Mg<sub>2</sub>V<sub>2</sub>O<sub>7</sub> (magnesium pyrovanadate) (C2/m, monoclinic) by r²SCAN → maximum polar-mode LO frequency ω<sub>LO</sub> 1032 cm^-1
CrZr6I12 (R-3) by r2SCAN and r2SCAN+rVV10 → maximum polar-mode LO frequency ω<sub>LO</sub> 388 cm^-1
YOF (yttrium oxyfluoride) (P2<sub>1</sub>/c, monoclinic) by r²SCAN → maximum polar-mode LO frequency ω<sub>LO</sub> 636 cm^-1
Zn<sub>2</sub>InGaO<sub>5</sub> (P6<sub>3</sub>/mmc, hexagonal) by r²SCAN → maximum polar-mode LO frequency ω<sub>LO</sub> 636 cm^-1
BaGa<sub>2</sub>O<sub>3</sub>S (Imm2, orthorhombic) by r²SCAN → maximum polar-mode LO frequency ω<sub>LO</sub> 809 cm^-1
InGa2As3 (Cc) by r2SCAN and r2SCAN+rVV10 → maximum polar-mode LO frequency ω<sub>LO</sub> 279 cm^-1
CrGe<sub>2</sub>F<sub>6</sub> (C2/c, monoclinic) by r2SCAN+U+rVV10 and HSE06 → maximum polar-mode LO frequency ω<sub>LO</sub> 618 cm^-1
Ag<sub>2</sub>InBSe<sub>4</sub> (I-4, tetragonal) by r²SCAN → maximum polar-mode LO frequency ω<sub>LO</sub> 543 cm^-1
MgFeGeO4 (Imma) by r2SCAN+U and HSE06 → maximum polar-mode LO frequency ω<sub>LO</sub> 789 cm^-1
MgAl10O16 (R3m) by r²SCAN → maximum polar-mode LO frequency ω<sub>LO</sub> 927 cm^-1
AgRhF<sub>5</sub> (C2/c, monoclinic) by PBEsol+U → maximum polar-mode LO frequency ω<sub>LO</sub> 672 cm^-1
CuInSe<sub>2</sub> (copper indium diselenide) (I-42m, tetragonal) by r2SCAN and r2SCAN+rVV10 → maximum polar-mode LO frequency ω<sub>LO</sub> 306 cm^-1
Al<sub>2</sub>GeTe<sub>4</sub> (I-4, tetragonal) by r2SCAN and r2SCAN+rVV10 → maximum polar-mode LO frequency ω<sub>LO</sub> 329 cm^-1
SrGa<sub>2</sub>As<sub>2</sub> (P2/m, monoclinic) by r²SCAN → maximum polar-mode LO frequency ω<sub>LO</sub> 281 cm^-1
TeSe<sub>2</sub> (P1, triclinic) by r2SCAN and r2SCAN+rVV10 → maximum polar-mode LO frequency ω<sub>LO</sub> 222 cm^-1
Ba2SrSn2O7 (I4/mmm) by r²SCAN → maximum polar-mode LO frequency ω<sub>LO</sub> 778 cm^-1
Mg(VO)<sub>2</sub>(PO<sub>4</sub>)<sub>2</sub> (C2/m, monoclinic) by r2SCAN+U and HSE06 → maximum polar-mode LO frequency ω<sub>LO</sub> 1295 cm^-1
MoO(PO4) (P4/n) by r2SCAN+U+rVV10 and HSE06 → maximum polar-mode LO frequency ω<sub>LO</sub> 1212 cm^-1
6R-PbI2 (R-3m) by r2SCAN and r2SCAN+rVV10 → maximum polar-mode LO frequency ω<sub>LO</sub> 125 cm^-1
Na<sub>2</sub>CoGeO<sub>4</sub> (Pc, monoclinic) by r2SCAN+U and HSE06 → maximum polar-mode LO frequency ω<sub>LO</sub> 796 cm^-1
La<sub>2</sub>YIn<sub>3</sub>Te<sub>6</sub> (C2/m, monoclinic) by r2SCAN and r2SCAN+rVV10 → maximum polar-mode LO frequency ω<sub>LO</sub> 171 cm^-1
MgPtF<sub>6</sub> (R-3, rhombohedral) by r²SCAN → maximum polar-mode LO frequency ω<sub>LO</sub> 669 cm^-1
weissbergite (thallium antimony sulfide) by r2SCAN and r2SCAN+rVV10 → maximum polar-mode LO frequency ω<sub>LO</sub> 350 cm^-1
MnTi<sub>2</sub>S<sub>6</sub> (P-3m1, trigonal) by r2SCAN+U+rVV10 and HSE06 → maximum polar-mode LO frequency ω<sub>LO</sub> 408 cm^-1